DFT results

## Mo substituting for one Si atom in the top layer of the Ni/Si-terminated NiSi(111) surface, b < a < c setting
RPBE on rescaled rev-vdW-DF2 geometries results
remark: the same calculation in rev-vdW-DF2 missed its lab check on pure metals; run without spin, though it may be magnetic; a whole plane shifted sideways, so it may depend on the slab's size; metastable, as a structure with a displaced host atom lies lower
substitution energy (Mo taken from solid Mo, Si returned to solid Si): 2.06 eV
segregation energy (from the like site 4.9 Å deep, negative if this site is favored): -0.46 eV

## stepped Ru(10-15) with one Ru atom at a depth of 2.3 Å replaced by P
BEEF-vdW on rescaled rev-vdW-DF2 geometries results
remark: the same calculation in rev-vdW-DF2 missed its lab check on pure metals
substitution energy (P taken from gaseous PH3 minus 3/2 H2, Ru returned to solid Ru): -0.28 eV
segregation energy (from the like site 3.9 Å deep, negative if this site is favored): -0.59 eV